{"compound": "Ni3Al", "space_group": "I4/mmm", "measured": "Ni3Al (Pm-3m): bulk modulus = 170 GPa", "method": "EAM (force field)", "bulk modulus [GPa]": 200}
{"compound": "C30H18", "space_group": "P21/c", "system": "pressure: 4 GPa", "method": "SCC-DFTB+LJ (tight binding)", "remark": "doubtful", "hole mass (harmonic mean over directions) [m_e]": 2.864}
{"compound": "Li2GeTe3", "space_group": "Cc", "method": "WC", "remark": "doubtful: it includes the strain energy of another functional's geometry", "energy relative to the Imm2 order [meV/atom]": -31.70}
{"compound": "Sr3CaO", "space_group": "Pm-3m", "method": "DFT-PBEsol", "theoretical band gap [eV]": 0.00}
{"compound": "LuPd3B", "space_group": "Pm-3m", "method": "DFT-HSE06", "density of states within about 0.2 eV of the Fermi level [states/eV per atom]": 0.431}
{"compound": "MnNi6Cu", "space_group": "P4/mmm", "method": "OFR2", "density of states within about 0.2 eV of the Fermi level [states/eV per atom]": 0.939, "spin polarisation near the Fermi level [%]": -45.25, "largest spin moment on one atom [μB]": 3.377}
{"compound": "ZrMo2Si3C6", "space_group": "P3m1", "method": "DFT-PBEsol", "density of states within about 0.4 eV of the Fermi level [states/eV per atom]": 0.320}
{"compound": "CCl2F3I", "space_group": "Cmce", "system": "+2.4% [001] uniaxial strain", "method": "r2SCAN+D3(BJ)-ATM", "volume [Å³/atom]": 21.4}